{"compound": "ZnHg6Se3Te4", "space_group": "Cm", "system": "neutral tellurium-site vacancy (V_Te) (site 1 of 4), 42 atoms per supercell, pure elements as reference", "method": "LDA", "remark": "doubtful: it includes the strain energy of another functional's geometry", "defect formation energy [eV]": 2.16}
{"compound": "Au8TaZr", "space_group": "Cmmm", "method": "HSE06", "computed band gap [eV]": 0.00}
{"compound": "Mo3Nb2", "space_group": "R-3m", "method": "r2SCAN", "lattice constant a [Å]": 4.525, "lattice constant c [Å]": 13.96}
{"compound": "Ni4Co3Mo", "space_group": "I4/mmm", "system": "(100) slab, 6.9 Å thick film", "method": "HSE06", "remark": "doubtful: it includes the strain energy of another functional's geometry", "surface energy [J/m2]": 2.01}
{"compound": "GaIn3ScN5", "space_group": "Imm2", "system": "germanium on the indium site (Ge_In) (site 1 of 3), 1-in-15 replacement", "method": "AM05", "remark": "doubtful: it includes the strain energy of another functional's geometry", "substitution energy [eV]": -0.51}
{"compound": "AuAsTe", "space_group": "Cm", "system": "(010) slab, 8.0 Å thick film", "method": "mBEEF", "density of states within about 0.2 eV of the Fermi level [states/eV per atom]": 0.325}
{"compound": "AlCoIr2", "space_group": "P3m1", "method": "PBEsol", "longitudinal speed of sound in a polycrystal [km/s]": 5.425, "transverse speed of sound in a polycrystal [km/s]": 3.025, "elastic Debye temperature [K]": 425.4}
{"compound": "GeS2", "space_group": "Fdd2", "system": "(010) slab, 9.4 Å thick film", "method": "r2SCAN", "mean distance to the nearest neighbour [Å]": 2.236, "distance between the film's outermost nuclei [Å]": 7.873, "shortest distance between two atoms [Å]": 2.209}
{"compound": "Pd5Ag4", "space_group": "I4/mmm", "system": "(100) surface, 16.8 Å film", "method": "HSEsol", "remark": "doubtful: it includes the strain energy of another functional's geometry", "surface energy [J/m2]": 1.64}
{"compound": "Ac2SiBr2", "space_group": "P-3m1", "method": "rVV10", "mean electron mass [m_e]": 0.30}
{"compound": "BiPd3", "space_group": "Pmma", "system": "silicon on the bismuth site (Si_Bi) (site 2 of 2), 1-in-8 replacement", "method": "PBEsol", "density of states within about 0.4 eV of the Fermi level [states/eV per atom]": 0.577}
{"compound": "Sn3VS3Se5", "space_group": "Pm", "system": "nanosheet, number of layers: 2", "method": "optPBE-vdW", "net moment [μB/atom]": 0.06}
{"compound": "Ga2AuSe4", "space_group": "P-42m", "system": "neutral interstitial gallium (Ga_i), 28 atoms per supercell, pure elements as reference", "method": "MS-PBEl", "remark": "doubtful: it includes the strain energy of another functional's geometry", "defect formation energy [eV]": -1.38}
{"compound": "Pd2LuSi", "space_group": "Pnma", "system": "(100) slab, 10.7 Å thick film", "method": "r²SCAN+D3(BJ)-ATM", "remark": "doubtful: it includes the strain energy of another functional's geometry", "surface energy [J/m2]": 2.05}
{"compound": "PbY2Te4", "space_group": "P-1", "system": "neutral tellurium-site vacancy (V_Te) (4-fold site), calculated in a cell of 35 atoms", "method": "LDA", "computed widest gap near the Fermi level [eV]": 0.733, "computed gap between filled and empty levels [eV]": 0.000}
{"compound": "CsHSe", "space_group": "R3m", "system": "neutral hydrogen-site vacancy (V_H), calculated in a cell of 36 atoms", "method": "LDA", "computed widest gap near the Fermi level [eV]": 2.242, "computed gap between filled and empty levels [eV]": 0.000}
{"compound": "TiSc4N4", "space_group": "I4/m", "system": "(100) slab, 10.4 Å thick film", "method": "HSE06", "remark": "doubtful: it includes the strain energy of another functional's geometry", "surface energy [J/m2]": 1.92}
{"compound": "Ir8Mo", "space_group": "I4/mmm", "method": "PET-MAD-S 1.6 (machine-learned potential)", "remark": "without LO-TO splitting", "top optical phonon [cm-1]": 217}
{"compound": "CoLa2Si", "space_group": "R3m", "system": "(11-20) slab, 4.0 Å thick film", "method": "SevenNet-l3i5 (machine-learned potential)", "surface energy [J/m2]": 0.97}
{"compound": "MnIr3", "space_group": "I4/mmm", "system": "neutral Mn vacancy, 32-atom cell, Mn-rich", "method": "PET-OMat-S (machine-learned potential)", "defect formation energy [eV]": 2.36}
{"compound": "MgCd2Se3", "space_group": "P-3m1", "system": "(11-20) surface, 7.9 Å film", "method": "LDA", "electron affinity [eV]": 5.06}
{"compound": "C15 Co2Ti", "space_group": "Fd-3m", "system": "calcium on the cobalt site (Ca_Co), 1-in-16 replacement", "method": "PET-OMat-S (machine-learned potential)", "substitution energy [eV]": 3.89}
{"compound": "Sc4PdGa3", "space_group": "P4/mmm", "method": "HSE06", "density of states within about 0.4 eV of the Fermi level [states/eV per atom]": 0.360}
{"compound": "Ni5Pd4Fe2Mn", "space_group": "P4/mmm", "method": "PET-OMat-S (machine-learned potential)", "shear modulus (Hill average) [GPa]": 81.08, "Young's modulus (Hill average) [GPa]": 178.3, "elastic constant C11 [GPa]": 146.2, "elastic constant C12 [GPa]": 31.88, "elastic constant C13 [GPa]": 45.80, "elastic constant C33 [GPa]": 129.3}